Simulation summary

vdW-DF-C09 predicts that Co3Ni2Ag3 (Cmmm) (remark: doubtful: it includes the strain energy of another functional's geometry) has an excess enthalpy over a mechanical mixture of Cmmm Ni$_5$Ag$_3$ and Cmmm Co$_5$Ag$_3$ of 16.89 meV/atom.